Simulation summary

Q: What does HSEsol give for Pb2AsI [R-3m]?
A: The calculated band-gap energy is 0.0 eV.

Task: estimate the SOGGA result for La2Ir [P-3m1].
Answer: calculated band-gap energy 0.0 eV

Task: estimate the r²SCAN result for SnAg$_2$MgS$_4$ [P$\bar{4}$2m].
Answer: calculated band-gap energy 0.9 eV

Task: estimate the HSE12s result for AgTi$_2$ [I4/mmm] (-1.5% [001] uniaxial strain).
Answer: calculated band-gap energy 0.0 eV